- initially bare rutile SnO2(110), after replacing 3.1 O per nm² by S, lateral cell area of 1.29 nm²: r²SCAN+rVV10 (remark: from a provisional projection; sensitive to the slab's thickness) mean ICOHP of the intact Sn–O back bonds before modification, for surface Sn bonded to 1 S of the added atoms -4.50 eV, mean ICOHP of the intact Sn–O back bonds after modification, for surface Sn bonded to 1 added S -4.40 eV